{"compound": "gas-phase dissociative electron attachment e⁻ + NHMe → NMe + H⁻", "system": "parent molecule: methylaminyl radical", "method": "PBE0-D3(BJ)//ωB97X-D3(BJ)", "remark": "not checked against measurements", "thermochemical threshold energy at 0 K [eV]": 2.92}
{"compound": "hydrolysis of the Sn–O bond in the SnO2 cluster model Sn(OH)3-OSn(OH)3 by H2O in aqueous solution", "system": "hydrolysis in pure water, 2 additional explicit water molecules", "method": "PBE0-D3(BJ)/SMD//B3LYP-D4", "remark": "this method missed its lab check; rough, as its top isn't a saddle; the metal has fewer neighbors than in many solids, so may react far more easily than its film; the metal may hold too few waters; ωB97M-V's barriers on metals are below measured ones; forms with a further bridge, which can be much lower, were left out", "Gibbs energy barrier at 25 °C (largest rise from the reactants or any minimum reached first) [kJ/mol]": 37.6, "log10 of the Eyring rate per bond in s⁻¹ (25 °C, in pure water)": 6.2}
{"compound": "intermediate of the gas-phase ligand exchange Co(tmeda)Cl2 + BH3 → CoH(tmeda)Cl + BH2Cl", "system": "quartet, with both the old and the new bonds; tmeda: tetramethylethylenediamine", "method": "ωB97X-D3(BJ)", "Co-Cl distance (bond that the reaction breaks) [Å]": 2.33, "Co-Cl Mayer bond order (bond that the reaction breaks)": 0.56, "B-H distance (bond that the reaction breaks) [Å]": 1.25, "B-H Mayer bond order (bond that the reaction breaks)": 0.72, "Co-H distance (bond that the reaction forms) [Å]": 1.88, "Co-H Mayer bond order (bond that the reaction forms)": 0.23}
{"compound": "Si(100)-(2×1) with one F on each dimer atom and adsorbed N2O", "system": "coverage 0.85 per nm², reacted: split into N2 (unbound) and O (on Si), 1 N-O bond opened", "method": "RPBE-D3//r²SCAN+rVV10", "remark": "not checked against measurements; other products may be lower", "reactive adsorption energy from the gas (negative if exothermic) [eV]": -4.66}
{"compound": "Ca2Pd2Ge", "space_group": "Fdd2", "system": "r2SCAN structure, axes c < a < b", "method": "r²SCAN+SOC + Boltzmann transport with a constant relaxation time", "remark": "the same calculation in r2SCAN missed its lab check on Hall coefficients for a constant mean free path; the mean Hall coefficient's sign depends on the scattering that is assumed; so anisotropic that a polycrystal's value can lie far from the mean", "ordinary weak-field Hall coefficient at 295 K (negative if electron-like) (field along a) [×10⁻¹⁰ m³/C]": -5.26, "ordinary weak-field Hall coefficient at 295 K (negative if electron-like) (field along b) [×10⁻¹⁰ m³/C]": 9.76, "ordinary weak-field Hall coefficient at 295 K (negative if electron-like) (field along c) [×10⁻¹⁰ m³/C]": 24.2, "ordinary weak-field Hall coefficient at 295 K (negative if electron-like) (averaged over directions) [×10⁻¹⁰ m³/C]": 9.55}
{"compound": "β-Si3N4(0001) surface with 6.0 NH2 and 6.0 NH groups per nm²", "system": "surface N atom (bonded to 2 Si, and to Hf of the adsorbate; 1.4 Å below the adsorbate-free surface's top heavy atom) beside the adsorbed product of the step N-HfCl3* + N2H4 → N-HfCl2(NHNH2)* + HCl (earlier: HfCl4 binds at N-H and loses Cl as HCl), at a coverage of 0.67/nm²", "method": "r²SCAN+rVV10", "remark": "the product may have lower forms", "bond length N-Si [Å]": 1.70, "bond length N-Hf (to the adsorbate) [Å]": 2.14}
{"compound": "gas-phase reaction Sn(NMe2)2 → SnH(NMe2) + MeN=CH2", "method": "r²SCAN-D4//PBE0-D3(BJ)", "remark": "not checked against measurements; the saddle lies below the separated products", "activation enthalpy at 298 K (one step) [kJ/mol]": 130.8}
{"compound": "a-Al2O3 on a-InGaZnO4", "system": "Zn atom (bonded to 3 O at 2.04 to 2.18 Å and 1 Ga at 2.41 Å; 3.4 Å from the defect's centre; 1.8 Å into the amorphous InGaZnO4 from the interface) at C on O's site with added H (charge +3; 0.3 Å into the amorphous InGaZnO4 from the interface) in a stack", "method": "PBEsol ΔSCF on HSE06 geometries", "remark": "atoms' shifts narrowly missed their lab check; one small model of the interface; includes a wider rearrangement of the stack; atoms move off their sites; a lower structure may be missing", "core-level Zn 2p binding-energy shift (relative to the same atom without the defect) [eV]": 0.36, "initial-state part of the Zn 2p shift (relative to the same atom without the defect) [eV]": 0.94, "final-state (screening) part of the Zn 2p shift (relative to the same atom without the defect) [eV]": -0.58}
{"compound": "YAG (Y3Al5O12)", "space_group": "#230", "system": "P_Al, Wyckoff 24d, CN = 4 (O), d_avg = 1.77 Å", "method": "DFT-r2SCAN", "Bader charge of the P atom (defect charge +2) [e]": 3.89, "Bader charge of the P atom (defect charge 0) [e]": 2.31}
{"compound": "polar orthorhombic (Pca21) Hf0.5Zr0.5O2 with Ce on 6.25% of the cation sites", "system": "fully relaxed, single Hf15Zr15Ce2O64 SQS", "method": "DFT-PBEsol", "lattice constant a [Å]": 5.260, "lattice constant b [Å]": 5.061, "lattice constant c [Å]": 5.084}
{"compound": "RP Sr5Ti4O13", "system": "(001) film at -0.5% biaxial strain, space group Ccce, the ideal Ruddlesden-Popper cell's axes a ≤ b", "method": "DFT (LDA)", "remark": "the same calculation in PBEsol on the r2SCAN+rVV10 structure missed its lab check", "optical permittivity along a": 5.90, "optical permittivity along b": 5.90, "optical permittivity along c": 5.68}
{"compound": "amorphous multicomponent oxide with In, Ga and Zn cations in a mole ratio of 3:1:1", "system": "O atom (bonded to 2 In and 1 Ga; 3.87 Å from the defect) at an O vacancy holding one H (charge +1; as H on metal; the missing O was bonded to 2 In and 2 Zn; nearest metals Zn at 1.8 Å, In at 2.2 Å, Zn at 2.6 Å, In at 3.1 Å and Ga at 3.1 Å)", "method": "LAK on r²SCAN geometries", "remark": "such values missed their lab check; a learned potential made the glass", "quadrupole coupling C_Q of ¹⁷O [MHz]": 2.96}